Simulation summary

Compound	Symmetry	Functional	Remark	Result
tetragonal K2SrSnS4	I-42m, #121	r2SCAN meta-GGA	-	calculated direct band gap 2.987 eV
TaInS2	P-6m2	r2SCAN meta-GGA	doubtful: two programs disagree under PBEsol	ab-plane electron-phonon resistivity at 300 K 40.60 μΩ-cm; phonon contribution to the c-axis resistivity at 300 K 54.38 μΩ-cm; electron-phonon mass enhancement parameter λ 0.574
monoclinic Rb2NaInBr4	P2/m, #10	SevenNet-l3i5 (machine-learned potential)	-	lowest Γ-point phonon frequency excluding acoustic modes (imaginary reported as negative) 27.74 cm⁻¹
hexagonal CrSn2	P6_222, #180	AM05	not the ground state; doubtful: it includes the strain energy of another functional's geometry	E_f 0.4 eV atom⁻¹